First-principles data

Mo3RhPt2 in P4/mmm, fixed Ta3RhPt2 cell / WC / average DOS within approximately ±0.2 eV of the Fermi level 0.954 states/eV per atom
ZrTiC in Pmmn / r2SCAN+rVV10 (remark: doubtful: it includes the strain energy of another functional's geometry) / enthalpy of formation -0.73 eV per atom
Sn3GeS2Se6 in P3m1, (0001) biaxial strain, ε_∥ = +1.6%, ε_⊥ = 0 / r2SCANh / computed VBM–CBM gap 0.85 eV
ZrP2O6F2 in P-3m1 / AK13 / computed direct gap E_g,dir 4.791 eV